Calculated properties

At the r2SCAN+rVV10 level, the etch step SF6(g) → F (on 1 Zr) + F (on 2 Zr) + SF4 (on 1 Zr), where the SF4 is held only through its F, with no bond from its S to the surface (SF6 breaking its S-F bond) on uncovered monoclinic ZrO2 (-111) (surface unit cell of 1.33 nm²) (remark: its electronic state is in doubt) shows a change in zero-point energy from the adsorbed state to the transition state of -0.18 eV and a ΔZPE‡ (separated reactants → TS) of -0.16 eV.

At the r2SCAN+rVV10 level, the etch step *TiCl + HCl(g) → *TiCl-Cl + H (on 1 O) (HCl splitting its H-Cl bond; once the site has reacted with 1 HCl) on bare TiO2 anatase (101) (surface unit cell of 1.16 nm²) (remark: the saddle covers only a later part of the step) shows a change in zero-point energy from the adsorbed state to the transition state of -0.03 eV and a ΔZPE‡ (separated reactants → TS) of 0.02 eV.

According to r2SCAN+rVV10, the reaction N-H* + Zr(NMe2)4 → N-Zr(NMe2)3* + HNMe2 (first ligand exchange) on α-cristobalite SiO2(101) at a coverage of 4.9 NH2 nm⁻² (surface cell area 1.63 nm²) (remark: the surface is metastable, as it has a lower form) has a ΔE_ZPE of the intrinsic activation barrier (adsorbed state → TS) of -0.13 eV, a difference in zero-point energy between the transition state and the separated reactants of -0.09 eV, a ZPE contribution to the adsorption energy of the precursor state before reaction of 0.04 eV and a ZPE correction to the reaction energy, separated reactants → separated products of 0.00 eV.

At the r2SCAN+rVV10 level, the etch step *RuO2 + *Cl → RuO2Cl(g) (the Ru is an adatom, and takes Cl from the terrace) on Ru(0001) with its terrace covered by 4.0 Cl per nm² (surface unit cell of 1.01 nm²) shows a ΔZPE of the barrier of -0.01 eV.

According to r2SCAN+rVV10, the reaction SiHCl3(g) → SiCl3* + H* (dissociative adsorption) at two neighbouring atoms of a step's edge (bare Si and bare Si) on 4H-polytype SiC, (000-1) surface with bilayer steps, remaining dangling bonds terminated by H (surface cell area 2.62 nm²) (remark: a structure isn't fully relaxed; its electronic state is in doubt) has a ΔE_ZPE of the intrinsic activation barrier (adsorbed state → TS) of -0.08 eV, a difference in zero-point energy between the transition state and the separated reactants of -0.08 eV, a ZPE contribution to the adsorption energy of the precursor state before reaction of 0.00 eV and a change in zero-point energy from the separated reactants to the product of 0.05 eV.

At the r2SCAN+rVV10 level, the reaction GeH3* → GeH* + H2(g) (elimination from an adsorbed fragment; the group's H leaves with one of its own H atoms) at two bonded surface atoms (Ge-GeH3 and Ge-H) on Ge(110) with H termination away from the reaction site (surface cell area 1.36 nm²) (remark: the saddle covers only part of the step; the surface rearranged as it relaxed) shows a ZPE correction to the barrier of -0.12 eV.

According to r2SCAN+rVV10, the etch step (*Si)SiF3 + HF(g) + H2O(g) → *SiH + H2O(g) + SiF4(g) (HF breaking the last Si-Si back bond, with H2O as the proton's relay; once the site has reacted with 2 HF) on H-terminated Si(111) with one H per top-layer Si atom (surface unit cell of 1.15 nm²) has a change in zero-point energy from the adsorbed state to the transition state of -0.14 eV, a ΔZPE‡ (separated reactants → TS) of 0.02 eV and a ΔZPE of co-adsorption of both reactants, pre-reaction of 0.17 eV.

According to r2SCAN+rVV10, the reaction HCl(g) → Cl* + H* (dissociative adsorption) at the two atoms of one dimer (bare As and bare As) on clean GaAs(001)-β2(2×4) (outermost-layer dimer, 2.55 nm² slab cell) (remark: the saddle may be that of another motion) has a zero-point correction to the activation barrier (from an intermediate) of -0.02 eV and a difference in zero-point energy between the transition state and the separated reactants of 0.04 eV.

At the r2SCAN+rVV10 level, the reaction BH2* → BH* + H* (decomposition of an adsorbed fragment; the group's H moves to a surface Si atom that is three or more bonds from its site, and its B atom bonds to a surface Si atom that is two bonds from its site) at the two atoms of one dimer (Si-BH2 and Si-H) on otherwise clean Si0.5Ge0.5(001)-2×1, strained to the lattice of Si (−2.0%) (2.36 nm² cell) (remark: one random arrangement of the alloy; the surface rearranged as it relaxed) shows a ZPE correction to the barrier of -0.13 eV.

At the r2SCAN+rVV10 level, the ligand transfer F* + SiCl4 → Cl* + SiFCl3, which hands Cl to a top Al atom (originally bonded to 2 O and 2 F) on amorphous Al2O3 with 7.2×10¹⁴ F atoms/cm² (surface unit cell of 1.11 nm²) (remark: one patch of a glass that a learned potential made; the surface is metastable, as it has a lower form) shows a change in zero-point energy from the adsorbed state to the transition state of -0.01 eV, a ΔZPE‡ (separated reactants → TS) of 0.01 eV, a zero-point energy contribution to the adsorption energy prior to reaction of 0.01 eV and a ZPE correction to the reaction energy (separated reactants → separated products) of 0.01 eV.

According to r2SCAN+rVV10, the reaction O-H* + ZnEt2 → O-ZnEt* + C2H6 (first ligand exchange) on wurtzite ZnO(0001) with a bridging hydroxyl coverage of 5.6 OH/nm² (surface cell area 1.08 nm²) (remark: the polar slab has an unscreened field) has a zero-point correction to the activation barrier (from an intermediate) of -0.12 eV, a difference in zero-point energy between the transition state and the separated reactants of -0.09 eV and a ZPE contribution to the adsorption energy of the precursor state before reaction of -0.01 eV.

According to r2SCAN+rVV10, the reaction AlCl3(g) → AlCl2* + Cl* (dissociative adsorption; AlCl2 goes to the N rest atom and Cl to the Ga adatom) at an adatom and the nearest rest atom (bare Ga and bare N) on clean GaN(000-1) with a 2×2 Ga-adatom reconstruction (surface cell area 1.05 nm²) has a ΔE_ZPE of the intrinsic activation barrier (adsorbed state → TS) of -0.01 eV, a difference in zero-point energy between the transition state and the separated reactants of 0.02 eV, a ZPE contribution to the adsorption energy of the precursor state before reaction of 0.03 eV and a change in zero-point energy from the separated reactants to the product of 0.03 eV.

According to r2SCAN+rVV10, the etch step HBr(g) → Br (on 1 Al and 2 Ni) + H (on 1 Al and 1 Ni) (HBr breaking its H-Br bond) on clean NiAl(110) (surface unit cell of 0.92 nm²) has a change in zero-point energy from the adsorbed state to the transition state of -0.04 eV, a ΔZPE‡ (separated reactants → TS) of -0.05 eV, a zero-point energy contribution to the adsorption energy prior to reaction of -0.01 eV and a ΔE_ZPE for the reaction, from isolated reactants to product of 0.02 eV.

At the r2SCAN+rVV10 level, the reaction Ga (adatom) + In (top layer) → Ga (top layer) + In (adatom) (an adatom's exchange into the top layer) on clean (11-20)-oriented InN surface (surface cell area 1.40 nm²) shows a zero-point correction to the activation barrier (from an intermediate) of -0.01 eV and a ZPE(final state) − ZPE(initial state) of 0.02 eV.

At the r2SCAN+rVV10 level, the ligand transfer F* + Zn(C2H5)2 → C2H5* + ZnF(C2H5), which hands C2H5 to a top Hf atom (originally bonded to 5 F and 3 O) on F-terminated m-HfO2(-111) (18.3 F nm⁻²) (surface unit cell of 1.31 nm²) (remark: the starting site has a lower form; the surface is metastable, as it has a lower form) shows a change in zero-point energy from the adsorbed state to the transition state of 0.01 eV, a ΔZPE‡ (separated reactants → TS) of 0.03 eV, a zero-point energy contribution to the adsorption energy prior to reaction of 0.02 eV and a ZPE correction to the reaction energy (separated reactants → separated products) of 0.01 eV.

At the r2SCAN+rVV10 level, the reaction Cl* + H* → HCl(g) (recombinative desorption) at the two atoms of one dimer (Si-Cl and Si-H) on otherwise clean Si0.75Ge0.25(001)-2×1 (surface cell area 2.41 nm²) (remark: one random arrangement of the alloy; the saddle may be that of another motion; the surface rearranged as it relaxed) shows a ZPE correction to the barrier of -0.05 eV.